Computed values

compound	space group	theory	total magnetic moment per atom [Bohr magnetons per atom]
CaMn2Cl6	C2/m, No. 12	r2SCAN+U+rVV10	1.11
K2LaPuO4	P2/m, No. 10	r2SCAN	0.00
Pd5Cu	C2/m, No. 12	r2SCAN	0.23
KLiPaCl6	P-31c, No. 163	r2SCAN+rVV10	0.11
La3Rh4Sn4	I-43m, No. 217	r2SCAN	0.10
Fe2IrPt	P4/mmm	r2SCAN	0.00
Tl4MgNi4O12	P1	r2SCAN+U	0.00
La5Ga2Ge	I4/mcm	r2SCAN	0.05